DFT results

Al6P3AsSb2 (P3m1) / DFT-r2SCAN / bulk modulus: 73 GPa
Hf4Mo (R-3m, no. 166), at the lattice parameters of Ta4Mo / DFT-r2SCAN / bulk modulus: 212 GPa
LaSrO2Br (I4mm, no. 107) / SevenNet-l3i5+D3(BJ) (machine-learned potential) / bulk modulus: 40 GPa
VRh7 (P-6m2, no. 187) / DFT-r2SCAN / bulk modulus: 280 GPa
Ag2FeCuP2O8 (P-4), on the lattice of Ag2FeCuAs2O8 / DFT-r2SCAN / bulk modulus: 47 GPa
LiNbO3 (R-3c, no. 167), at the lattice parameters of LiUO3 / SevenNet-l3i5 (machine-learned potential) / bulk modulus: 61 GPa [experiment: unstrained LiNbO3 (R3c): bulk modulus = 112 GPa]
Mn3Fe3PtNi (P4mm) / PET-OMat-S (machine-learned potential) / bulk modulus: 65 GPa
Ti2Cu3Ga (Cmmm) / DFT-r2SCAN (remark: doubtful) / bulk modulus: 133 GPa